Simulation summary

## trigonal Nb₃Br₇Cl (P3m1, No. 156)
r²SCAN+rVV10 results
exfoliation energy: 16.0 meV/Å²
E_exfol/atom: 63 meV per atom
vacuum level difference between the two sides of the monolayer: 0.27 eV
net moment μ_net of the free-standing layer: 1 μB per formula unit

## rhombohedral Sr₂NiPt intermetallic (R3m, No. 160)
r²SCAN+rVV10 results
exfoliation energy: 46.9 meV/Å²
E_exfol/atom: 181 meV per atom
monolayer density of states at the Fermi level: 0.36 per eV per atom
monolayer WF: 2.95 eV
net moment μ_net of the free-standing layer: 1.17 μB per formula unit